Simulation summary

## AgGa2InLa (space group Imm2)
BEEF-vdW results
formation energy from the elements: -0.40 eV/atom

## Ba2GaTaO6 (space group Fm-3m)
r²SCAN results
remark: doubtful
orientationally averaged effective hole mass (harmonic average): 1.299 mₑ

## AlF8Nb (space group Amm2)
PET-MAD-S 1.6+D3(BJ) (machine-learned potential) results
atomic volume: 13.2 A^3/atom

## In2SSe2 (space group Immm)
RPA@r²SCAN results
formation energy from the elements: -0.60 eV/atom